Computed values

| Formula | Symmetry | System | experiment | Theory | Remark | Result |
|---|---|---|---|---|---|---|
| Na1 Sc1 Te2 | P63/mmc | - | - | LDA | doubtful | mean clamped-ion dielectric constant 10.45; orientationally averaged refractive index in the long-wavelength limit 3.232 |
| Bi2 Cs1 Mg4 Sb1 | P4/mmm | - | - | LDA | doubtful | mean clamped-ion dielectric constant 11.31; orientationally averaged refractive index in the long-wavelength limit 3.363 |
| Ge1 O4 Sr2 | Ama2 | biaxially strained by -1% in the (010) plane | - | r²SCAN+D3(BJ) | - | mean clamped-ion dielectric constant 3.174; orientationally averaged refractive index in the long-wavelength limit 1.782 |
| Cl1 Cs1 H1 Rb1 | R3m | - | - | r²SCAN+D3(BJ)-ATM | - | mean clamped-ion dielectric constant 2.507; orientationally averaged refractive index in the long-wavelength limit 1.583; extraordinary minus ordinary refractive index 0.004 |
| Al1 Ir1 S1 | Pmn21 | - | - | PBEsol | doubtful | mean clamped-ion dielectric constant 18.09; orientationally averaged refractive index in the long-wavelength limit 4.253 |
| Ga4 Ge3 O14 Si1 | R-3m | - | - | PBEsol | doubtful | mean clamped-ion dielectric constant 4.824; orientationally averaged refractive index in the long-wavelength limit 2.196 |
| Al1 As2 Ga3 P2 | Pmm2 | 1.5 GPa | - | AK13 | - | mean clamped-ion dielectric constant 8.440; orientationally averaged refractive index in the long-wavelength limit 2.905 |
| Mg4SiGeO8 | P3m1 | - | - | PBEsol | - | mean clamped-ion dielectric constant 3.051; orientationally averaged refractive index in the long-wavelength limit 1.747; extraordinary minus ordinary refractive index 0.048 |
| zinc-blende MgSe | - | - | MgSe (rock salt, Fm-3m): refractive index 2.44 (at 589 nm); MgSe (rock-salt, Fm-3m): electronic permittivity 5.95 | PBEsol | - | mean clamped-ion dielectric constant 4.731; orientationally averaged refractive index in the long-wavelength limit 2.175; extraordinary minus ordinary refractive index 0.000 |
| Rb3K3Te2SSe3 | R3 | - | - | r²SCAN+D3(BJ)-ATM | doubtful | mean clamped-ion dielectric constant 3.488; orientationally averaged refractive index in the long-wavelength limit 1.868 |
| In2 S2 Se1 | I41md | - | - | PBEsol | - | mean clamped-ion dielectric constant 5.214; orientationally averaged refractive index in the long-wavelength limit 2.283; extraordinary minus ordinary refractive index -0.074 |
| Al2 Se1 Sn1 | I-42d | - | - | PBEsol | doubtful | mean clamped-ion dielectric constant 13.68; direction-averaged lattice contribution to the thermal conductivity at 300 K 9.657 W m-1 K-1; κ_lat ⊥ c at 300 K 10.14 W m-1 K-1; lattice thermal conductivity κ_L along c at 300 K 8.692 W m-1 K-1; isotropic average of the lattice thermal conductivity tensor at 300 K in the absence of isotopic disorder 9.957 W m-1 K-1; orientationally averaged refractive index in the long-wavelength limit 3.699 |
| Sr3Ca3GeS8 | R-3m | - | - | r2SCAN | doubtful | mean clamped-ion dielectric constant 4.694; orientationally averaged refractive index in the long-wavelength limit 2.167 |
| Al2 Ga1 Lu1 S6 | R3m | - | - | PBEsol | doubtful | mean clamped-ion dielectric constant 6.154; orientationally averaged refractive index in the long-wavelength limit 2.481 |
| Al1 Ga4 In2 N7 | Imm2 | - | - | PBEsol | doubtful | mean clamped-ion dielectric constant 6.805; orientationally averaged refractive index in the long-wavelength limit 2.609 |
| Ge1 O8 Ti3 | P-4m2 | - | - | PBEsol | - | mean clamped-ion dielectric constant 2.929; orientationally averaged refractive index in the long-wavelength limit 1.712; extraordinary minus ordinary refractive index -0.009 |
| As1 Br5 K2 | C2 | keeping the K2SbBr5 lattice | - | PBEsol | - | mean clamped-ion dielectric constant 3.034; orientationally averaged refractive index in the long-wavelength limit 1.742 |
| Ag2 La2 S5 Se1 Sr2 | Cm | - | - | r2SCAN | - | mean clamped-ion dielectric constant 6.045; orientationally averaged refractive index in the long-wavelength limit 2.459 |
| Ag1 F6 Rb2 Rh1 | Fm-3m | - | - | PBEsol | doubtful | mean clamped-ion dielectric constant 3.604; orientationally averaged refractive index in the long-wavelength limit 1.899 |
| Cd2 Cs2 Sn1 Te4 | C2/m | - | - | EV93 | - | mean clamped-ion dielectric constant 7.081; orientationally averaged refractive index in the long-wavelength limit 2.661 |
| Ac1 Rb2 S2 Te2 Y1 | P2/m | - | - | r2SCAN | - | mean clamped-ion dielectric constant 4.769; orientationally averaged refractive index in the long-wavelength limit 2.184 |
| Cd3 Mg1 Te4 | Pmm2 | - | - | PBEsol | doubtful | mean clamped-ion dielectric constant 7.830; orientationally averaged refractive index in the long-wavelength limit 2.798 |
| Na2ZnSnS4 | I-42m | - | - | r2SCAN | - | mean clamped-ion dielectric constant 4.219; orientationally averaged refractive index in the long-wavelength limit 2.054 |
| LiScAlBiO6 | R3 | - | - | r²SCAN+D3(BJ) | - | mean clamped-ion dielectric constant 4.587; orientationally averaged refractive index in the long-wavelength limit 2.142 |